Calculations on Fr2Te [P6_3/mmc] with AFQMC on the volume (against r2SCAN+rVV10) yield a ΔV/V (AFQMC − DFT) of -0.6 %.